formula, space group, case, functional, remark, EA [eV]
Na2Ni(SeO4)2·2H2O (01-1), #2, "outermost layer Na, subsurface H, from the bulk band edges", r2SCAN+U, -, 2.33
CoF2, Fm-3m, "(110) surface, ending in CoF2 over CoF2, from the bulk band edges", r2SCAN+U, -, 2.25
MoYBa2O6 (001), #2, "outermost layer O, subsurface 2 Ba, from the bulk band edges", r2SCAN+U, -, 1.52
Mo2DyCsO8 (100), #13, "outermost layer half a plane of Cs, subsurface O, from the bulk band edges", r²SCAN, 4f levels left out, 1.27
V2WO8, Cm, "(010) surface, ending in V2WO8 over V2WO8, from the bulk band edges", HSE, -, 6.04
Li2SnS3, C2/c, "(101) surface, ending in Li2SnS3 over Li2SnS3, from the bulk band edges", HSE, -, 4.10
PdCa4O6 (10-11), #167, "outermost layer Ca, subsurface O, from the bulk band edges", r²SCAN, -, 2.49
Y4C3 (110), #220, "outermost layer half a plane of Y, subsurface Y, from the bulk band edges", HSE, -, 2.18
ZnMgS2 (110), #33, "outermost layer ZnS, subsurface MgS, from the bulk band edges", HSE, -, 2.94
corundum-type Mg4Ta2O9, P-3c1, "(10-10) surface, ending in Mg2O2 over O, from the bulk band edges", r²SCAN, -, 1.53
stannite-type SnFeAg2S4 (110), -, "outermost layer Ag2S2, subsurface FeSnS2, from the bulk band edges", HSE, -, 5.05
alpha-iron tetraphosphide (010), #14, "outermost layer half a plane of Fe, subsurface 2 P, 2 P and Fe, from the bulk band edges", HSE, -, 3.82
monoclinic zinc molybdenum oxide (001), -, "outermost layer O, subsurface O and ZnMo, from the bulk band edges", HSE, -, 5.58
CuInSeS, Cc, "(110) surface, ending in Cu over S, from the bulk band edges", r²SCAN, -, 5.02
SrBiTaO6, P-31c, "(0001) surface, ending in half a plane of Sr over 3 O, from the bulk band edges", r²SCAN, -, 3.53
CaSn2O5, P-1, "(001) surface, ending in O over O and Ca, from the bulk band edges", r²SCAN, -, 4.74
K2GeAs2 (130), #72, "outermost layer K, subsurface As and As, from the bulk band edges", HSE, -, 1.29
CaCO3 (calcium carbonate), #150, "(0001) facet, outermost layer half a plane of Ca, subsurface CO3, from the bulk band edges", r²SCAN, -, 0.07
Cd2Mg2Te3Se (11-1), #5, "outermost layer Mg, subsurface Te, from the bulk band edges", r2SCAN+rVV10, -, 3.89
brownmillerite GaMnSr2O5 (110), -, "outermost layer half a plane of Mn, subsurface SrO, from the bulk band edges", r2SCAN+U, -, 2.83
Rb2KFeF6, Fm-3m, "(100) surface, ending in half a plane of Rb over F, from the bulk band edges", HSE, -, 1.39
AgCuTiTe3, C2/m, "(010) surface, ending in AgCuTiTe3 over AgCuTiTe3, from the bulk band edges", r2SCAN+rVV10, -, 4.96
WSiO5 (110), #15, "outermost layer Si, subsurface 2 O, from the bulk band edges", r²SCAN, -, 5.54
Cu2MgSiS4, I-42m, "(103) surface, ending in S over Si, from the bulk band edges", HSE, -, 3.16
In4As3P (110), #215, "outermost layer In2AsP, subsurface In2As2, from the bulk band edges", r2SCAN+rVV10, -, 4.81
In2SrSe4 (011), #70, "outermost layer 4 Se, subsurface In, In and 2 Sr, from the bulk band edges", r2SCAN+rVV10, -, 4.16
Ca2O5S (20-1), #12, "outermost layer 2 O, subsurface S, from the bulk band edges", r²SCAN, -, 0.80
FeV2O4, I41/a, "(101) surface, ending in half a plane of V over Fe, from the bulk band edges", r2SCAN+U, -, 2.58
MgHgSi2As4, I-4, "(001) surface, ending in half a plane of HgSi over 2 As, from the bulk band edges", HSE, -, 3.91
half-Heusler AlLiSi (311), -, "outermost layer half a plane of Li, subsurface Al, from the bulk band edges", r²SCAN, -, 2.95
Re3S4Br (001), #14, "outermost layer S, subsurface ReS2, from the bulk band edges", HSE, -, 3.99
Zn4Te3Se, P-43m, "(100) surface, ending in half a plane of Zn over 2 Te, from the bulk band edges", r2SCAN+rVV10, -, 3.62